N-doped Σ7 (321)[-111] symmetric tilt grain boundary in fcc Rh, one solute atom per 0.81 nm² by DFT-r2SCAN (remark: this method missed its lab check) => segregation energy from an interstitial site in bulk Rh (negative if bound) (most stable site) -0.95 eV